According to LDA, Pb₂Se₂TeZn (space group No. 71) (remark: doubtful: it includes the strain energy of another functional's geometry) has an E_f of -0.34 eV atom⁻¹.